Calculations on tetragonal K2Pt3Ge4 (space group I4/mmm) with r2SCAN+rVV10 yield a bulk modulus of 55 GPa.